Simulation summary

Q: What does OFR2 give for La8AgGa2 (space group P-1)?
A: The density of states within about 0.4 eV of the Fermi energy is 1.098 states/eV per atom.

Q: What does SG4 give for Y₃Ru₃Ga₈ (space group No. 12)?
A: The density of states within about 0.4 eV of the Fermi energy is 0.536 states/eV per atom.

Q: What does hybrid DFT (HSE06) give for NbTiS₂Se₂ (space group No. 12)?
A: The density of states within about 0.4 eV of the Fermi energy is 0.364 states/eV per atom.

Task: estimate the r2SCAN+SOC result for a Ta_Mo center in ZrMo₂B₄ (space group No. 12) (1 out of 10).
Answer: density of states within about 0.4 eV of the Fermi energy 0.327 states/eV per atom

Q: What does DFT (r2SCAN) give for TiTa₃V₈ (space group No. 156)?
A: The density of states within about 0.4 eV of the Fermi energy is 1.219 states/eV per atom.

Q: What does DFT (r2SCAN) give for Zr₂NbRh (space group No. 123)?
A: The density of states within about 0.4 eV of the Fermi energy is 0.944 states/eV per atom.

Q: What does r2SCAN+SOC give for a S_Te center (site 3 of 3) in Y₈Sb₃Te₄ (space group No. 12) (1 out of 8)?
A: The density of states within about 0.4 eV of the Fermi energy is 0.453 states/eV per atom.

Q: What does DFT (LDA) give for Au₃Bi₅Sb (space group No. 157)?
A: The density of states within about 0.4 eV of the Fermi energy is 0.497 states/eV per atom.

Task: estimate the DFT (r2SCAN) result for a Ru_Co center in Ti₃Co₃Ge₂Si (space group No. 189) (16.7% Ru-doped) (remark: doubtful).
Answer: density of states within about 0.4 eV of the Fermi energy 0.577 states/eV per atom, spin polarisation of the electronic states near the Fermi level -3.75 %, total spin magnetic moment of the cell 0.913 Bohr magnetons and largest local magnetic moment (spin contribution) 0.867 Bohr magnetons

Q: What does r2SCAN+SOC give for Sb substituting for Sn (site 4 of 4) in Ag9Cu3Sn4 (space group Pm) (1 in 8)?
A: The density of states within about 0.4 eV of the Fermi energy is 0.270 states/eV per atom.

Q: What does MVS give for TaRuCoPt (space group No. 47)?
A: The density of states within about 0.4 eV of the Fermi energy is 0.792 states/eV per atom.

Task: estimate the hybrid DFT (HSE06) result for a neutral C interstitial in VW2Si6 (space group C222) (36-atom cell).
Answer: density of states within about 0.4 eV of the Fermi energy 0.184 states/eV per atom

Q: What does r2SCAN+SOC give for Hf₂TiNbSi₈ (space group No. 6)?
A: The density of states within about 0.4 eV of the Fermi energy is 0.338 states/eV per atom.

Q: What does hybrid DFT (HSE06) give for La₂Ni₃AlGe₄ (space group No. 115)?
A: The density of states within about 0.4 eV of the Fermi energy is 0.304 states/eV per atom.

Q: What does DFT-PBEsol give for WTiSi3C5 (space group P3m1) (remark: doubtful: the cell's symmetry or starting geometry may have kept it from a lower structure)?
A: The density of states within about 0.4 eV of the Fermi energy is 0.314 states/eV per atom.

Q: What does hybrid DFT (HSE06) give for a neutral V_Co center (14-fold site) in RuCo₂Ni₃Al₆ (space group No. 107) (supercell of 24 atoms)?
A: The density of states within about 0.4 eV of the Fermi energy is 0.195 states/eV per atom, the spin polarisation of the electronic states near the Fermi level is 3.86 %, the total spin magnetic moment of the cell is 3.966 Bohr magnetons and the largest local magnetic moment (spin contribution) is 1.476 Bohr magnetons.

Task: estimate the PBEsol+SOC result for Mn₂Ge (space group No. 194).
Answer: density of states within about 0.4 eV of the Fermi energy 0.907 states/eV per atom, largest local magnetic moment (spin contribution) 2.699 Bohr magnetons and largest orbital moment magnitude on any atom 0.038 Bohr magnetons

Task: estimate the DFT (r2SCAN) result for Sr₄Ni₃PdIn₄ (space group No. 6).
Answer: density of states within about 0.4 eV of the Fermi energy 0.612 states/eV per atom and alloy formation enthalpy from the Pnma parent compounds SrPdIn and SrNiIn 0.533 meV atom⁻¹

Q: What does MS-B86bl give for an Au_Pt center (next to 12 Pt) in Pt₇Pd (space group No. 225) (1 out of 28)?
A: The density of states within about 0.4 eV of the Fermi energy is 1.501 states/eV per atom.

Q: What does DFT (LDA) give for a F_O center in Cs₃PtO₄ (space group No. 139) (1 out of 16)?
A: The density of states within about 0.4 eV of the Fermi energy is 0.880 states/eV per atom.

Q: What does hybrid DFT (HSE06) give for Zr4IrPt (space group P4/mcc) (remark: doubtful: the average over energy may be far from the value at the Fermi level itself, and can even change the other way)?
A: The density of states within about 0.4 eV of the Fermi energy is 0.880 states/eV per atom.

Q: What does vdW-DF give for a neutral Ni_Al center in NbCo₃Ni₃Al (space group No. 38) (supercell of 32 atoms)?
A: The density of states within about 0.4 eV of the Fermi energy is 1.055 states/eV per atom, the spin polarisation of the electronic states near the Fermi level is -33.63 %, the total spin magnetic moment of the cell is 11.53 Bohr magnetons and the largest local magnetic moment (spin contribution) is 0.938 Bohr magnetons.

Q: What does DFT (r2SCAN) give for Ag substituting for Ge (site 2 of 2) in Pd2Ge (space group P31m) (1 in 9)?
A: The density of states within about 0.4 eV of the Fermi energy is 0.308 states/eV per atom.

Task: estimate the DFT (r2SCAN) result for a Co_Ni center in Mn₂Rh₉Ni (space group No. 123) (1 out of 4) (remark: doubtful).
Answer: density of states within about 0.4 eV of the Fermi energy 1.222 states/eV per atom, spin polarisation of the electronic states near the Fermi level 34.32 %, total spin magnetic moment of the cell 23.07 Bohr magnetons and largest local magnetic moment (spin contribution) 3.823 Bohr magnetons

Q: What does DFT (r2SCAN) give for MoRu3Al2 (space group Cmmm)?
A: The density of states within about 0.4 eV of the Fermi energy is 0.340 states/eV per atom.

Task: estimate the DFT-PBEsol result for Ca₂Zn₃In (space group No. 8).
Answer: density of states within about 0.4 eV of the Fermi energy 0.483 states/eV per atom

Task: estimate the DFT (r2SCAN) result for a neutral Nb_Pd center in TaNb₆Pd (space group No. 139) (supercell of 32 atoms).
Answer: density of states within about 0.4 eV of the Fermi energy 0.939 states/eV per atom

Task: estimate the hybrid DFT (HSE06) result for a Zn_In center in Sc₂InAlC (space group No. 123) (12.5% Zn-doped).
Answer: density of states within about 0.4 eV of the Fermi energy 0.199 states/eV per atom

Task: estimate the r2SCAN+SOC result for a neutral V_Si center in SrMgPt₂Si₂ (space group No. 164) (supercell of 54 atoms).
Answer: density of states within about 0.4 eV of the Fermi energy 0.375 states/eV per atom

Q: What does OFR2 give for a Ga_Al center in Ti₈Al₂C₃N₃ (space group No. 164) (12.5% Ga-doped)?
A: The density of states within about 0.4 eV of the Fermi energy is 0.326 states/eV per atom.

Task: estimate the DFT (r2SCAN) result for a Sc_Cu center in infinite-layer CaCuO₂ (1 out of 8).
Answer: density of states within about 0.4 eV of the Fermi energy 0.153 states/eV per atom

Task: estimate the hybrid DFT (HSE06) result for Zn substituting for Ge (9-fold site) in BaPd6Ge4 (space group P-6m2) (1 in 12).
Answer: density of states within about 0.4 eV of the Fermi energy 0.321 states/eV per atom